First-principles data

formula  case  functional  remark  C 1s binding energy (referenced to the vacuum level of the adsorbate-free surface, calibrated to one measured line) [eV]
hydroxylated monoclinic HfO<sub>2</sub>(-111) surface (2.3 terminal OH/nm², 2.3 bridging OH/nm²)  C atom (in C2H6Al; bonded to 3 H and Al, and to Hf of the surface) of the adsorbed product of the step O-H* + AlMe3 → O-AlMe2* + CH4, adsorption density 0.76 nm⁻²  HSE06 ΔSCF on r2SCAN+rVV10 geometries  its lab check passed, but had no case like this; the product may have lower forms  288.72